Ti5MnIr6 (P2/m), Ta_Ti (next to 8 Ir and 4 Ti), 1 out of 10 / DFT-PBEsol (remark: not the ground state) / substitution energy E_sub: 0.8 eV